Simulation summary

LAK on r2SCAN geometries run on 3C-SiC (F-43m) with Zn on 3.12% of the C sites (1.5×10²¹ cm⁻³), periodic array of neutral dopants, at the undoped r2SCAN lattice, no spin-orbit coupling (remark: not checked against measurements) finished: magnetic moment per dopant atom = 2 μB, spin magnetic moment at the Zn site = 0.43 μB, magnetic moment μNN on the neighbors of Zn = 0.41 μB
TASK on r2SCAN geometries run on 4H-SiC (P63mc) with Mg on 6.25% of the Si sites (3.0×10²¹ cm⁻³), periodic array of neutral dopants, site beside 4 C (quasi-cubic), at the undoped r2SCAN lattice, site symmetry 3m, no spin-orbit coupling (remark: not checked against measurements; another form is close in energy, and other methods may prefer it) finished: magnetic moment per dopant atom = 2 μB, spin magnetic moment at the Mg site = 0.08 μB, magnetic moment μNN on the neighbors of Mg = 1.05 μB
LAK on r2SCAN geometries run on ZnO (P63mc) with Mo on 1.39% of the Zn sites (5.9×10²⁰ cm⁻³), periodic array of neutral dopants, at the undoped r2SCAN lattice, site symmetry 3m, no spin-orbit coupling (remark: not checked against measurements) finished: magnetic moment per dopant atom = 2.04 μB, spin magnetic moment at the Mo site = 1.67 μB, magnetic moment μNN on the neighbors of Mo = 0.14 μB
TASK on r2SCAN geometries run on hexagonal GaN (P63mc) in which Ca substitutes for 1.39% of the Ga (dopant concentration 6.1×10²⁰ cm⁻³), periodic dopants in the neutral charge state, lattice vectors of the r2SCAN-relaxed undoped host, spin-orbit effects omitted (remark: not checked against measurements; its carriers are neither clearly free nor bound) finished: magnetic moment per dopant atom = 0.76 μB, spin magnetic moment at the Ca site = 0.02 μB, magnetic moment μNN on the neighbors of Ca = 0.28 μB
HSE06 on r2SCAN geometries run on Ge-substituted AlP (F-43m, Al-site dopant fraction 6.25%, dopant concentration 1.5×10²¹ cm⁻³), periodic dopants in the neutral charge state, lattice vectors of the r2SCAN-relaxed undoped host, spin-orbit effects omitted (remark: not checked against measurements; unreliable, as the coarse k-mesh may polarize the carriers falsely) finished: magnetic moment per dopant atom = 0.93 μB, spin magnetic moment at the Ge site = 0.11 μB, magnetic moment μNN on the neighbors of Ge = 0.13 μB
TASK on r2SCAN geometries run on α-Ga2O3:Ta (R-3c) with 1.56% of Ga replaced by Ta (6.5 × 10^20 cm^-3), periodic array of neutral dopants, undoped r2SCAN lattice, site symmetry 1, no SOC (remark: not checked against measurements; another form is close in energy, and other methods may prefer it; dopant states pin the Fermi level, so the carrier count is an estimate) finished: magnetic moment per dopant atom = 1.07 μB, spin magnetic moment at the Ta site = 0.79 μB, magnetic moment μNN on the neighbors of Ta = -0.04 μB
r2SCAN on r2SCAN+rVV10 geometries run on Se-site-doped 2H-MoSe2 (P63/mmc) with an atomic ratio I/(Se + I) of 1% (3.2×10²⁰ cm⁻³), ordered uncharged dopants in a bulk layered crystal, r2SCAN+rVV10-optimized lattice of the undoped material, spin-orbit effects ignored (remark: not checked against measurements) finished: magnetic moment per dopant atom = 0.28 μB, spin magnetic moment at the I site = 0.01 μB, magnetic moment μNN on the neighbors of I = 0.21 μB
LAK on r2SCAN+rVV10 geometries run on HfS2 (P-3m1) with V on 11.1% of the Hf sites (1.7×10²¹ cm⁻³), bulk layered crystal, periodic array of neutral dopants, at the undoped r2SCAN+rVV10 lattice, no spin-orbit coupling (remark: not checked against measurements) finished: magnetic moment per dopant atom = 1.01 μB, spin magnetic moment at the V site = 1.21 μB, magnetic moment μNN on the neighbors of V = -0.17 μB
r2SCAN run on InGaZnO4 (space group R3m) doped with 1.4×10²¹ cm⁻³ Pb on 11.1% of the In sites, Ga, Zn in separate layers, ordered array of neutral dopants, undoped-host r2SCAN cell, site point group Cs (remark: not checked against measurements) finished: magnetic moment per dopant atom = 0.93 μB
LAK on r2SCAN geometries run on AlAs (F-43m) with C replacing 1.56% of the Al atoms (3.4×10²⁰ cm⁻³), periodic dopants in the neutral charge state, lattice vectors of the r2SCAN-relaxed undoped host, spin-orbit effects omitted (remark: not checked against measurements) finished: magnetic moment per dopant atom = 0.93 μB, spin magnetic moment at the C site = 0.12 μB, magnetic moment μNN on the neighbors of C = 0.18 μB
TASK on r2SCAN geometries run on Ge-substituted AlSb (F-43m, Al-site dopant fraction 6.25%, dopant concentration 1.1×10²¹ cm⁻³), periodic impurity array (q = 0), undoped r2SCAN+rVV10 latt. params., w/o SOC (remark: not checked against measurements) finished: magnetic moment per dopant atom = 0.86 μB, spin magnetic moment at the Ge site = 0.13 μB, magnetic moment μNN on the neighbors of Ge = 0.34 μB